Computed values

crystal	space group	functional	electronic permittivity	refractive index	birefringence	reflectance below the gap	electronic polarisability [Å³ per formula unit]
SnHf3Sr4O12	P-1, No. 2	HSE	3.83	1.96	0.008	0.105	31.4